{"compound": "Sn₄TaS₇Se₃", "space_group": "P3m1", "system": "neutral v(Se) (site 2 of 3), 45-site supercell, all Δμ = 0 relative to the elemental phases", "method": "r2SCAN+D3(BJ)-ATM", "ΔE_f [eV]": 1.53}
{"compound": "Zn₃MgSr₄", "space_group": "Pmm2", "system": "neutral v(Zn) (7-fold site), 32-site supercell, all Δμ = 0 relative to the elemental phases", "method": "r2SCAN", "ΔE_f [eV]": 0.64}